{"compound": "LaPtAu2", "space_group": "I4/mmm", "method": "LDA", "calculated E_gap [eV]": 0.00}
{"compound": "CdHg3ZnSe5", "space_group": "Imm2", "system": "at 2 GPa", "method": "vdW-DF3-opt2", "calculated E_gap [eV]": 0.00}
{"compound": "TiVCu2Ge4", "space_group": "P4mm", "method": "PBEsol", "calculated E_gap [eV]": 0.00}
{"compound": "Sn4Se3Te", "space_group": "R-3m", "system": "-0.75% biaxial strain in the (0001) plane", "method": "HISS", "calculated E_gap [eV]": 0.00}